DFT results

crystal  space group  case  functional  remark  result
O4 Pu1 Sr1  R-3m  P substitutional on O (4-fold site), 1 of 16 replaced  hybrid DFT (HSE06)  doubtful: the cells may be in different spin or electronic states, so their differences needn't come from the stated change  substitution energy 6.15 eV
Al2 In1 N4 Y1  I-4  neutral O in an interstitial position, 40-atom simulation cell, with respect to the elemental phases  DFT (r2SCAN)  -  defect formation energy -0.26 eV
Zr5Ti2N7  I4/mmm  -  hybrid DFT (HSE06)  -  density of states within about 0.4 eV of the Fermi level 0.318 states/eV per atom
Al1 Ga1 Ge1  F-43m  (110) facet, d_slab = 11.0 Å  mBEEF  doubtful: it includes the strain energy of another functional's geometry  surface energy 0.71 J/m²
FeCo3Ni3  P63/m  (10-10) surface, 11.3 Å film  DFT (r2SCAN)  -  surface energy 2.71 J/m²
As3 Ga3 In1 P1  R3m  (11-20) facet, d_slab = 8.1 Å  DFT (r2SCAN)  -  ionization potential 5.28 eV
In5Bi2Te  Fmm2  neutral Bi vacancy, 32-atom cell  DFT (LDA)  -  density of states within about 0.4 eV of the Fermi level 0.440 states/eV per atom
Bi1 Mn1 Se3  P21/m  (010) facet, d_slab = 7.3 Å  DFT (r2SCAN)  doubtful  work function 4.54 eV